DFT results

Task: estimate the r2SCAN+D4 result for Ag3Hg2In3Se8 (P-4).
Answer: ΔE_f -0.45 eV atom⁻¹

Q: What does hybrid DFT (HSE06) give for Ba3Sc4O9 (#166)?
A: The calculated largest E_g near the Fermi energy is 4.966 eV and the calculated E_LUMO − E_HOMO is 4.966 eV.

Q: What does DFT (r2SCAN) give for Cl_S (site 3 of 4) in Cd5HgS4Te2 (#1) (1 in 16)?
A: The ΔE_sub is 0.22 eV.

Measurements on undoped PbSe (Fm-3m) find a band gap of 0.27 eV (approximate).
Q: What does hybrid DFT (HSE06) give for neutral V_Se in lead(II) selenide (#164) (36-atom cell) (remark: doubtful: the cells may differ in a second way, such as a distortion that only some of them made, so their differences needn't come from the stated change)?
A: The calculated largest E_g near the Fermi energy is 0.273 eV.

Task: estimate the HSE06+D3(BJ) result for Cu2ZrSe3 (#11).
Answer: calculated E_gap 1.05 eV

As measured, BP (F-43m) has a band gap of 2.0 eV (298 K).
Task: estimate the hybrid DFT (HSE06) result for wurtzite boron monophosphide.
Answer: calculated largest E_g near the Fermi energy 1.722 eV and calculated E_LUMO − E_HOMO 1.722 eV

Task: estimate the hybrid DFT (HSE06) result for the (100) surface of LuScO3 (Pnma) (8.4 Å film).
Answer: calculated lowest direct bandgap 4.446 eV

Q: What does hybrid DFT (HSE06) give for the (110) surface of CaSbO4 (P-1) (11.4 Å film)?
A: The calculated E_gap is 4.30 eV.